Simulation summary

## substitutional Mg atom in the top layer of W(110)
r2SCAN+rVV10 on rescaled rev-vdW-DF2 geometries results
remark: the same calculation in rev-vdW-DF2 missed its lab check on pure metals
energy to replace one tungsten atom with magnesium using the elemental solids as reservoirs: -0.12 eV
segregation energy E_seg with respect to the same type of site at a depth of 4.4 Å (negative if this site is favoured): -1.47 eV